| Formula | Space group | Case | Theory | Result | measured |
|---|---|---|---|---|---|
| triclinic As₈O₁₁ | No. 1 | - | r²SCAN | computed electronic band gap 2.88 eV | - |
| β-CuSCN | No. 186 | - | r2SCAN+rVV10 | wavenumber of the lowest optical phonon at the Γ point 23 cm-1; maximum phonon frequency ω_max at Γ (with NAC) 2206 cm-1 | - |
| orthorhombic NaAgTe | No. 62 | temperature: 600 | PET-OMAD, anharmonic (SCPH), on a structure that the potential relaxed and DFT didn't | minimum static SCPH frequency in the supercell at 600 K with a machine-learning interatomic potential 22 cm-1; static ω of the softest cell-doubling phonon (T = 600 K, SCPH, ML potential) 22 cm-1; static SCPH frequency of the lowest zone-center optical mode at 600 K using an MLIP 32 cm-1; anharmonicity measure σ^A at 600 K (SCPH, MLIP) 0.53; SCPH atomic volume at 600 K using a machine learning interatomic potential 25.72 A^3/atom; F_vib(600 K, SCPH, MLIP) -236.7 meV atom⁻¹ | - |
| orthorhombic SiHF | No. 62 | - | r2SCAN+rVV10 | net spin moment 0.00 Bohr magnetons per atom | - |
| orthorhombic MgBeB₄ | No. 65 | - | r²SCAN | net spin moment 0.00 Bohr magnetons per atom | - |
| vacancy-ordered double perovskite Cs₂TiCl₆ | - | - | r2SCAN+rVV10 | ΔHf -2.24 eV per atom | formation enthalpy = -1797 kJ/mol, or -2.069 eV/atom |
| rhombohedral LiNiSb | No. 166 | - | r²SCAN | solar absorptance αs (flat surface) 42 %; plasmonic figure of merit −ε′/ε″ at 633 nm 0.58; reflectivity at 633 nm 56 %; T_vis (daylight, 10 nm thick film) 45 %; reflectivity difference ΔR between polarisations at λ = 633 nm 23 points; mean imaginary relative permittivity ε″ due to interband transitions in the 800–2500 nm range 23.4 | - |
| trigonal Pd₂InSe₃ | No. 164 | - | r2SCAN+rVV10, from the optical spectrum | plasma frequency of the Drude term 3.18 eV | - |